DFT results

HSE06@PBE run on PbHgS2 (space group R3m) finished: calculated band gap = 1.29 eV
HSEsol run on ThCN (space group C2/m, monoclinic) finished: calculated band gap = 2.31 eV